Calculated properties

crystal; space group; system; method; remark; result
orthorhombic Li₂GeO₃; Cmc2₁; Ge_Li defect; r2SCAN with HSE06 band edges; further charges may be stable; emission FWHM at 300 K for electron capture in charge state +3 0.64 eV
orthorhombic LaRhO₃; Pnma; F_O defect, Wyckoff position 8d at (0.2, 0.55, 0.7); r2SCAN with HSE06 band edges; further charges may be stable; PL band width W(300 K) for hole capture by the 0 state 0.34 eV
tetragonal Na₅Pr₄Si₄O₁₆F; I4̄; V_O defect, on the 8g position, fractional coordinates 0.2, 0.77, 0.05; r2SCAN with HSE06 band edges; further charges may be stable; PL band width W(300 K) for hole capture by the 0 state 0.76 eV
double perovskite Sr₂MgMoO₆; I4/m; La_Sr defect; r2SCAN with HSE06 band edges; "further charges may be stable; Its formation energy is below zero at every Fermi level, so either the crystal takes up this defect in bulk, or a competing phase that would limit it isn't listed"; PL band width W(300 K) for hole capture by the 0 state 0.59 eV
rutile HfO₂; -; Ta_Hf defect; r2SCAN with HSE06 band edges; -; PL band width W(300 K) for hole capture by the 0 state 0.73 eV
rutile (TiO₂); -; Tiᵢ defect; HSE; further charges may be stable; PL band width W(300 K) for hole capture by the +3 state 0.60 eV
CdSiP2; I-42d; P vacancy; DD-RSH-CAM; further charges may be stable; PL band width W(300 K) for hole capture by the -1 state 0.27 eV
InNbO4; P2/c; Cl on O's site, site 4g at 0.24 0.12 0.6; HSE; -; PL band width W(300 K) for hole capture by the 0 state 0.66 eV
monoclinic ordered Ga₀.₂₅Al₀.₇₅N; Cm; Fe_Ga defect; r2SCAN with HSE06 band edges; -; PL band width W(300 K) for hole capture by the -1 state 0.55 eV
double perovskite Sr₂MgUO₆; -; N_O defect, on the 4e position, fractional coordinates 0.18, 0.21, 0.46; r2SCAN with HSE06 band edges; further charges may be stable; emission FWHM at 300 K for electron capture in charge state 0 0.55 eV
tetragonal Sr₃Sc₂O₆; I4/mmm; Cl_O defect, on the 4e position, fractional coordinates 0, 0, 0.3; r2SCAN with HSE06 band edges; further charges may be stable; PL band width W(300 K) for hole capture by the 0 state 0.62 eV
orthorhombic GaVO₄; Cmcm; N_O defect, on the 8g position, fractional coordinates 0.23, 0.98, 0.25; r2SCAN with HSE06 band edges; further charges may be stable; emission FWHM at 300 K for electron capture in charge state 0 0.61 eV
monoclinic Dy₂OS₂; P2₁/c; vanadium substitutional on dysprosium, on the 4e position, fractional coordinates 0.08, 0.14, 0.32; r2SCAN with HSE06 band edges; -; PL band width W(300 K) for hole capture by the -1 state 0.53 eV
Sr3Ga2P4; C2/c; interstitial Ga; r2SCAN with HSE06 band edges; further charges may be stable; emission FWHM at 300 K for electron capture in charge state +3 0.30 eV
AlF3; Cmcm; F vacancy, site 8g at 0.22 0.73 0.25; r2SCAN with HSE06 band edges; -; PL band width W(300 K) for hole capture by the 0 state 1.08 eV
minrecordite CaZn(CO₃)₂; -; V_Ca defect; r2SCAN with HSE06 band edges; -; emission FWHM at 300 K for electron capture in charge state -1 0.88 eV